Calculated properties

β-Si<sub>3</sub>N<sub>4</sub> (space group P6<sub>3</sub>/m, no. 176), nitrogen monovacancy paired with a silicon monovacancy, N site surrounded by 3 Si atoms averaging 1.73 Å away, m<sub>tot</sub>(q = -2) = 1 μB, m<sub>tot</sub>(q = -3) = 0 μB by HISS (remark: one charge is never the lowest (negative U); such values missed their lab check) -> emission FWHM at 0 K for electron capture in charge state -2 0.66 eV, PL band width W(0 K) for hole capture by the -3 state 0.59 eV
Si, interstitial rhenium atom, total spin moment of 1 μB in the 0 charge state and 2 μB in the -1 charge state by HISS (remark: the spin is unsure; such values missed their lab check) -> PL band width W(0 K) for hole capture by the -1 state 0.07 eV
α-quartz SiO<sub>2</sub>, oxygen monovacancy paired with a silicon monovacancy, total spin moment of 1 μB in the -1 charge state and 0 μB in the -2 charge state by DD-r2SCAN (remark: it has rearranged away from the named sites; such values missed their lab check) -> emission FWHM at 0 K for electron capture in charge state -1 0.67 eV
InP, phosphorus monovacancy, total spin moment of 0 μB in the +1 charge state and 1 μB in the 0 charge state by DD-r2SCAN (remark: one charge is never the lowest (negative U); such values missed their lab check) -> PL band width W(0 K) for hole capture by the 0 state 0.13 eV
alpha-Al2O3 (space group R-3c), Sb on Al's site, net spin 1 μB at charge -1 and 0 μB at charge -2 by HISS (remark: such values missed their lab check) -> PL band width W(0 K) for hole capture by the -2 state 0.69 eV
4H-SiC, carbon monovacancy paired with a silicon monovacancy, hk configuration, C(h) and Si(k) sites, total magnetic moment 0 μ_B for q = -2 and 1 μ_B for q = -3 by HSE (remark: such values missed their lab check) -> PL band width W(0 K) for hole capture by the -3 state 0.36 eV
monoclinic HfO2 (space group P21/c), Nb on Hf's site, net spin 1 μB at charge 0 and 2 μB at charge -1 by r²SCAN (remark: the host also self-traps holes; such values missed their lab check) -> PL band width W(0 K) for hole capture by the -1 state 0.52 eV
GaN, iridium-on-gallium substitution, total spin moment of 1 μB in the +1 charge state and 2 μB in the 0 charge state by HISS (remark: such values missed their lab check) -> emission FWHM at 0 K for electron capture in charge state +1 0.44 eV
zinc-blende SiGe (space group F-43m, no. 216), tantalum-on-silicon substitution, alloy with ordered site occupancy, spin-only moment 0 μ_B at charge state +1, 1 μ_B at charge state 0, higher-energy metastable configuration at charge state +1 by HISS (remark: such values missed their lab check) -> emission FWHM at 0 K for electron capture in charge state +1 0.07 eV, PL band width W(0 K) for hole capture by the 0 state 0.07 eV
β-Ga<sub>2</sub>O<sub>3</sub>, tellurium-on-oxygen substitution, O site in a shell of 3 Ga, mean radius 1.91 Å, charge states +6 and +5 with net moments of 0 μB and 1 μB respectively, the +6 state being metastable by DD-r2SCAN (remark: it has rearranged away from the named sites; the same atoms are lower as another defect; one charge is never the lowest (negative U); an unsure charge correction; such values missed their lab check) -> emission FWHM at 0 K for electron capture in charge state +6 0.53 eV
GaAs, rhenium-on-gallium substitution, total spin moment of 1 μB in the +1 charge state and 0 μB in the 0 charge state by DD-r2SCAN (remark: such values missed their lab check) -> emission FWHM at 0 K for electron capture in charge state +1 0.10 eV, PL band width W(0 K) for hole capture by the 0 state 0.10 eV
Ge, substitutional manganese atom, total spin moment of 4 μB in the -1 charge state and 5 μB in the -2 charge state by HSE (remark: such values missed their lab check) -> emission FWHM at 0 K for electron capture in charge state -1 0.06 eV, PL band width W(0 K) for hole capture by the -2 state 0.05 eV
baddeleyite (ZrO<sub>2</sub>), zirconium monovacancy, net magnetization 1 μB (q = -1), 0 μB (q = -2), metastable geometry for q = -1 by DD-r2SCAN (remark: one charge is never the lowest (negative U); such values missed their lab check) -> emission FWHM at 0 K for electron capture in charge state -1 0.54 eV
InGaZnO<sub>4</sub> (space group P2/m, no. 10), iridium-on-gallium substitution, cation-ordered structure, total magnetic moment 1 μB for q = +1 and 2 μB for q = 0 by HISS (remark: such values missed their lab check) -> PL band width W(0 K) for hole capture by the 0 state 0.55 eV
wurtzite AlN (space group P63mc), Cd on Al's site, net spin 1 μB at charge 0 and 0 μB at charge -1 by HISS (remark: such values missed their lab check) -> emission FWHM at 0 K for electron capture in charge state 0 0.51 eV, PL band width W(0 K) for hole capture by the -1 state 0.46 eV
CuAu-I ordered InGaAs<sub>2</sub>, indium-on-arsenic antisite, total spin moment of 1 μB in the +1 charge state and 0 μB in the 0 charge state by HSE (remark: such values missed their lab check) -> emission FWHM at 0 K for electron capture in charge state +1 0.12 eV